Simulation summary

LaAu3In4 (space group P4/mmm), Pd substituting for Au (5-fold site), 1 in 12 | DFT-HSE06 | substitution energy: -0.42 eV
InBP2 (space group R3m), (11-20) surface, 7.3 Å film | HISS | calculated band gap: 1.72 eV
Pb2Sn4Se5Te (space group P3m1) | DFT-r2SCAN | lattice constant a: 4.324 Å | lattice constant c: 21.67 Å
orthorhombic Ca2SnSe4(010) surface (space group Pbam), 11.7 Å film | TASK | ionization energy: 5.33 eV
ilmenite-type LiNbO3 (space group R-3), Pd substituting for Li, 1 in 8 | WC (remark: doubtful: it includes the strain energy of another functional's geometry) | substitution energy: 5.00 eV
orthorhombic Sc2Pd2Ga(100) surface (space group Immm), 6.4 Å film | AM05 | calculated band gap: 0.00 eV
monoclinic Mg3Ga2SnO8 (space group Cm), Cu at the Mg position (site 1 of 3), 1 in 6 | DFT-r2SCAN | net spin moment of the cell: 1 μB | largest spin moment on one atom: 0.708 μB
monoclinic SrCF(010) surface (space group C2/m), 6.1 Å film | DFT-HSE06 | surface energy: 0.66 J/m²
rhombohedral Ag2TcI6 (space group R-3), Re at the Tc position, 1 in 4 | rVV10 (remark: doubtful: the cells may be in different spin or electronic states, so their differences needn't come from the stated change) | net spin moment of the cell: 5.947 μB
MoP2 (space group Cmc21), Ru substituting for Mo, 1 in 12 | DFT-r2SCAN | lattice constant a: 3.154 Å | lattice constant b: 11.18 Å | lattice constant c: 5.003 Å | mean distance from the doped site to its 7 nearest neighbours: 2.493 Å | change in volume per atom: -0.386 %
RbSnCl3 (space group Amm2), (010) surface, 19.0 Å film | HISS (remark: doubtful: the cells may differ in a second way, such as a distortion that only some of them made, so their differences needn't come from the stated change) | electron affinity: 2.80 eV
hexagonal Ni5Ge3 (space group P63/mcm), Al at the Ge position, 1 in 12 | DFT-r2SCAN | substitution energy: -0.75 eV